Calculated properties

formula  method  remark  adatom–Ta bond length (shortest) at the lowest-barrier diffusion transition state [angstrom]  transition-state height above the clean surface's topmost atom, for the lowest-barrier hop [angstrom]  Bader charge at the saddle point for the most favorable hop [e]  abs(μ_spin) on the adatom (Hirshfeld, easiest-hop saddle) [Bohr magnetons]
lone Co adatom on the Ni-alloyed Ta(110) surface, with Ni in 25% of top-layer sites  PBEsol  functionals disagree on its spin; the added element's arrangement is assumed  2.29  1.73  -0.50  0.79